DFT results

Crystal	Space group	Method	Remark	Energy of mixing from TaNbAs4 and TaNbP4 in the Cm structure [meV/atom]
ordered Ta0.5Nb0.5As0.75P1.25	P1, No. 1	SCAN	doubtful: it includes the strain energy of another functional's geometry	15.12
ordered Ta0.5Nb0.5As1.75P0.25	P1, No. 1	HISS	-	7.983